First-principles data

With PBEsol, we obtain for KCu2Si (R-3m) a ρel-ph (T = 300 K, lowest-resistivity direction) of 10.52 micro-ohm cm, a ratio of the resistivity along the least conductive direction to that along the most conductive of 36.54, a ρph(77 K) from Ziman's resistivity formula of 2.95 micro-ohm cm, a relative temperature coefficient of the electron-phonon resistivity, d(ln ρ)/dT, at room temperature of 0.36 % per K, a Drude relaxation time at room temperature of 11.0 fs and a ħω_p (PBEsol) of 5.34 eV.

With PBEsol, we obtain for ScPtSn (F-43m) (wavelength: 633, thickness: 10) a lowest principal plasma energy of 4.15 eV, an Ep,mid/Ep,max of the three principal plasma energies of 1, a reflectivity R(λ = 633 nm) of 41 %, a −ε1/ε2 at 633 nm of 0.00, a L* value of 75 and a CIELAB red–green component of -6.

With r2SCAN+rVV10, we obtain for K2HfS2F2 (C2/c, no. 15) a volume per atom of 22 Å3/atom.

Calculations on ZrCuSiAs-type LaZnAsO with r2SCAN with independent particles and r2SCAN's gap, where absorption reaches 1 per μm yield a threshold energy hν for an absorption coefficient of 1 per micron of 2.11 eV.

With r2SCAN, we obtain for Zn2VO3(IO4) (Pc) a r2SCAN full-QHA average linear CTE at room temperature of 10.4 ppm/K, an absolute ratio of negative- to positive-Grüneisen mode contributions to thermal expansion at room temperature, calculated with r²SCAN of 2 % and a mean linear CTE mismatch with 17 × 10⁻⁶/K at room temperature (r2SCAN) of 7.1 ppm/K.

In experiments on KNbO3 (Amm2), the refractive index is 2.33 (at 633 nm) and the size of the birefringence is 0.1478 (single crystal). With PBEsol, of the electrons alone, at long wavelengths, we obtain for potassium niobate (KNbO3) (Pnma, no. 62) a refractive index of 2.383 and a birefringence of 0.049.

Calculations on lithium disulfide (Li2S2) (P63/mmc, no. 194) with r2SCAN+rVV10 yield a calculated EP at the smallest direct gap of 0.40 eV.

Calculations on HgIn2S2 (P-3m1, no. 164) with r2SCAN+rVV10 with independent particles and HSE06's gap yield an independent-particle electronic dielectric constant of 7.49, a difference in optical absorption threshold between polarizations of 0.50 eV, a maximum theoretical power conversion efficiency (PCE) of a solar absorber layer 500 nm thick of 20.7 % and a linear absorption coefficient at a wavelength of 589 nm of 4.94 per μm.